Simulation summary

| Formula | Symmetry | Functional | Total magnetic moment per atom [μB per atom] |
|---|---|---|---|
| actinium vanadium nitride Ac₂VN₃ | C2/c | DFT (r2SCAN) | 0.12 |
| rubidium copper magnesium fluoride Rb₂Cu₃MgF₁₂ | R-3m | DFT (r2SCAN) | 0.09 |